Computed values

## orthorhombic CdPt$_3$O$_6$ in Cmmm, orthorhombic
r2SCAN meta-GGA results
calculated dE_g/d ln V: -2.79 eV
dE_g/dP: 12.8 meV per GPa
calculated volume deformation potential of the minimum direct band gap: -2.75 eV